## cubic BP, point defect Cr_B, charge -1
DFT-PBEsol results
remark: from a small supercell, whose images affect the defect strongly
on-site force constant of Cr (in any direction): 25.5 eV/Å²

## Ge, point defect Cr_Ge, neutral, 2 unpaired electrons
DFT-PBEsol results
remark: from a small supercell, whose images affect the defect strongly; the host's gap nearly or wholly closes in this functional; sensitive to a small gap between the defect's levels
on-site force constant of Cr (in any direction): 10.5 eV/Å²